First-principles data

* SrI2 (space group Pbca): r²SCAN theoretical density 4.43 g cm⁻³, decomposition energy (negative if stable) 9 meV per atom, cohesion energy 3.38 eV/atom [experimental value: density = 4.54 g/cm³ (288 to 298 K), cohesive energy = 224.2 kcal/mol, or 3.241 eV per atom]